We ran DFT (r2SCAN) on AgAuPd(511) (space group Cmmm) and found that its workfunction is 4.80 eV.

When RhGe (space group Pnma) is calculated with DFT (r2SCAN), the pressure coefficient of the highest zone-center phonon frequency is 2.63 cm⁻¹ per GPa, the mode Grüneisen parameter of the highest-frequency zone-center phonon is 1.60, the pressure coefficient of the highest-frequency Raman mode is 2.72 cm⁻¹ per GPa, the lowest mode Grüneisen parameter among Γ-point phonons above 50 cm⁻¹ is 0.77, the hydrostatic bulk modulus is 156 GPa and the ω<sub>max</sub>(Γ) without LO-TO splitting is 257 1/cm.

When TiMnH4 (space group P4/mmm) is calculated with DFT (r2SCAN), the heat of formation is -0.29 eV atom⁻¹.

When Be<sub>2</sub>GaN(0001) (space group P6<sub>3</sub>/mmc) is calculated with DFT (r2SCAN), the surface energy is 0.70 J/m^2.

When Mg<sub>3</sub>O<sub>4</sub>V (space group Pm-3m) (temperature: 300) is calculated with Boltzmann equation in r2SCAN+U (remark: without scattering by spins), the smallest principal value of the lattice thermal conductivity tensor at room temperature from the Boltzmann transport equation with r²SCAN+U is 44.74 W/(m·K) and the lattice thermal conductivity anisotropy κ<sub>max</sub>/κ<sub>min</sub> at room temperature (r2SCAN+U, BTE) is 1.00.

We ran r2SCAN+rVV10 on Te2Se (space group C2/m) and found that its heat of formation is 0.06 eV atom⁻¹.

We ran anisotropic Eliashberg theory in r2SCAN on AgCu<sub>2</sub>H<sub>3</sub>Pd<sub>4</sub> (space group I4mm) (spin-orbit: if heavy) and found that its anisotropic Migdal–Eliashberg critical temperature T<sub>c</sub> (r²SCAN, SOC-corrected where applicable) is 5.2 K.

When MgSb<sub>2</sub> (space group I4<sub>1</sub>22) is calculated with r2SCAN+rVV10, the volume is 30.7 Å3/atom.

When delafossite AlCuO<sub>2</sub> (space group R-3m) (temperature: 300) is calculated with Boltzmann equation in r2SCAN+U, the mean relative phonon linewidth at room temperature (BTE, r2SCAN+U) is 1.85 % and the wave-like tunneling fraction of the lattice thermal conductivity at room temperature from the Boltzmann transport equation with r2SCAN+U is 0.27 %.

When the (001) surface of Pd5InAs (space group P4/mmm) is calculated with DFT (r2SCAN), the surface energy is 1.50 J/m^2.

When Hf2Pt2InAs (space group I-42d) is calculated with DFT (r2SCAN), the magnetic moment per atom is 0.00 μB per atom.

When As<sub>3</sub>CaCoFeTiW (space group P3m1) (temperature: 300) is calculated with Boltzmann equation in PET-MAD, on a structure that the potential relaxed and DFT didn't, the orientationally averaged κ<sub>ph</sub> at room temperature from the BTE with MLIP force constants is 9.18 W/(m·K), the κ<sub>ph</sub> at room temperature along the most thermally conductive direction, from the BTE using a machine learning potential (MLP) is 11.78 W/(m·K), the MLIP-BTE phonon thermal conductivity at room temperature, minimised over all directions is 3.99 W/(m·K), the lattice thermal conductivity anisotropy ratio κ<sub>max</sub>/κ<sub>min</sub> at room temperature (BTE, machine-learned potential) is 2.95, the isotopically pure mean κ<sub>L</sub> at room temperature (MLIP, BTE) is 9.26 W/(m·K) and the average phonon broadening relative to mode frequency at room temperature from the BTE with a machine-learning force field is 0.66 %.